First-principles data

Compound, Symmetry, System, Method, "Bond distance r_Si–N (bond with the largest elongation, ε_tensile = 25%) [angstrom]", "Bond distance r_Si–N (bond with the largest elongation, ε_tensile = 26.2%) [angstrom]", "Bond distance r_Si–N (bond with the largest elongation, ε_tensile = 27.5%) [angstrom]"
hexagonal silicon nitride (Si3N4), "P63/m, #176", "β-Si3N4 structure, uniaxial tensile stress along [10-11]", r2SCAN meta-GGA, 2.112, 2.171, 2.278